Ir3Ni (I4/mmm), (100) surface, 3.7 Å film
functional: r²SCAN
surface energy: 2.94 J/m²

Ge2Mn2Zr (#139), (100)-oriented surface, film thickness 3.8 Å
functional: r2SCAN+rVV10
remark: doubtful: it includes the strain energy of another functional's geometry
surface energy: 1.74 J/m²

CaLa2Zn (#71), (010)-oriented surface, film thickness 10.8 Å
functional: r²SCAN
surface energy: 0.64 J/m²

BrHK2O (#11), (100)-oriented surface, film thickness 19.0 Å
functional: r²SCAN
surface energy: 0.22 J/m²

SrLa4Se5 (I4/mmm), (110) surface, 6.0 Å film
functional: r²SCAN
surface energy: 0.51 J/m²

CoHfSi (#139), (100)-oriented surface, film thickness 9.2 Å
functional: HISS
remark: doubtful: it includes the strain energy of another functional's geometry
surface energy: 2.82 J/m²

Ba2O (P4/nmm), (100) surface, 10.1 Å film
functional: r²SCAN
surface energy: 0.28 J/m²

FrTe2V (#15), (001)-oriented surface, film thickness 11.3 Å
functional: r2SCAN+D3(BJ)-ATM
remark: doubtful: it includes the strain energy of another functional's geometry
surface energy: 0.44 J/m²

LaSeCl (Pnma), (100) surface, 18.8 Å film
functional: r2SCAN+SOC
remark: doubtful: it includes the strain energy of another functional's geometry
surface energy: 0.71 J/m²

Au2Sn3 (#194), (0001)-oriented surface, film thickness 6.6 Å
functional: r2SCAN+rVV10
remark: doubtful: it includes the strain energy of another functional's geometry
surface energy: 0.74 J/m²

GeHfTe (#129), (100)-oriented surface, film thickness 7.7 Å
functional: HSE
remark: doubtful: it includes the strain energy of another functional's geometry
surface energy: 1.22 J/m²

Ba3IrC3N3 (P63/m), (0001) surface, 5.7 Å film
functional: r2SCAN+SOC
surface energy: 0.56 J/m²

Co4Cr (#87), (110)-oriented surface, film thickness 11.6 Å
functional: MEAM (force field)
surface energy: 2.03 J/m²

AgCo3 (#187), (11-20)-oriented surface, film thickness 7.7 Å
functional: HSE
remark: doubtful: it includes the strain energy of another functional's geometry
surface energy: 0.98 J/m²

Ag2Mg6Pt (#164), (10-10)-oriented surface, film thickness 8.1 Å
functional: GGA-PBEsol
remark: doubtful: the cells may differ in a second way, such as a distortion that only some of them made, so their differences needn't come from the stated change
surface energy: 0.93 J/m²

GaRh6Sc5 (#71), (001)-oriented surface, film thickness 6.7 Å
functional: GGA-PBEsol
surface energy: 1.89 J/m²

Al5MoRu6 (#71), (001)-oriented surface, film thickness 19.0 Å
functional: PET-OMAD-S (machine-learned potential)
surface energy: 2.36 J/m²

scheelite-type EuMoO4, (001)-oriented surface, film thickness 11.5 Å
functional: GGA-PBEsol
surface energy: 0.54 J/m²

LaIr4B4 (P42/n), (001) surface, 5.9 Å film
functional: rev-vdW-DF2
remark: doubtful: it includes the strain energy of another functional's geometry
surface energy: 2.35 J/m²

Y2Ni6B (Fm-3m), (111) surface, 4.5 Å film
functional: vdW-DF3-opt2
remark: doubtful: it includes the strain energy of another functional's geometry
surface energy: 1.56 J/m²

Y3GaSi3 (Imm2), (100) surface, 9.7 Å film
functional: r²SCAN
surface energy: 1.24 J/m²

β2-F6Na2Th, (10-10)-oriented surface, film thickness 10.4 Å
functional: GGA-PBEsol
surface energy: 0.25 J/m²

Al3Mg2Rh (#194), (10-10)-oriented surface, film thickness 4.5 Å
functional: PET-OMat-S (machine-learned potential)
surface energy: 0.91 J/m²

Ag2LaSn (#194), (10-10)-oriented surface, film thickness 12.4 Å
functional: optB88-vdW
remark: doubtful: it includes the strain energy of another functional's geometry
surface energy: 1.02 J/m²

Al4CuPdY2 (#38), (010)-oriented surface, film thickness 6.4 Å
functional: GGA-PBEsol
surface energy: 1.65 J/m²

IrCo (P-3m1), (10-11) surface, 8.8 Å film
functional: GGA-PBEsol
surface energy: 3.10 J/m²

CoIrTi4 (#123), (110)-oriented surface, film thickness 8.5 Å
functional: r²SCAN
surface energy: 2.20 J/m²

LaMnO6Sb (#149), (11-20)-oriented surface, film thickness 5.1 Å
functional: GGA-PBEsol
surface energy: 1.11 J/m²

Ba2O8Sn3 (#12), (110)-oriented surface, film thickness 5.7 Å
functional: HSE
surface energy: 0.81 J/m²

MnNi3 (#139), (100)-oriented surface, film thickness 5.2 Å
functional: GGA-PBEsol
remark: not the ground state
surface energy: 2.55 J/m²

ScNi2Sb (P63/mmc), (10-10) surface, 3.6 Å film
functional: r²SCAN
surface energy: 1.93 J/m²

HfZrMo (I4mm), (100) surface, 8.4 Å film
functional: HSE
remark: doubtful: it includes the strain energy of another functional's geometry
surface energy: 2.07 J/m²